{"formula": "conversion of surface-bound HCHO to surface-bound HCO and one H adatom on Rh(111) with acac preadsorbed at an areal density of 1.9 nm⁻²", "case": "1.57 nm² cell, acac: acetylacetonate", "xc": "r²SCAN+rVV10//rev-vdW-DF2", "remark": "the same calculation in rev-vdW-DF2 missed its lab check on clean surfaces' barriers; the slab's lower magnetic state isn't used; the clean surface's cell may differ in width", "TS energy shift, covered minus clean surface, gas-referenced [eV]": 0.04}